We ran r²SCAN+rVV10 on KCaScS3 in P21/m and found that its calculated density is 2.65 g/cm^3 and its atomization energy per atom is 4.92 eV atom⁻¹. When Tl4Ca3O9 in C2/m is calculated with HSE06, the ΔE_f is -1.5 eV atom⁻¹. We ran r²SCAN+D4 on N2H4S6Cl8 in C2, no. 5 and found that its calculated density is 1.93 g/cm^3. We ran r2SCAN on yttrium metaphosphate (YP3O9) in P-6c2, no. 188 and found that its calculated density is 2.43 g/cm^3, its formation energy with respect to competing phases is 21 meV/atom and its atomization energy per atom is 5.78 eV atom⁻¹.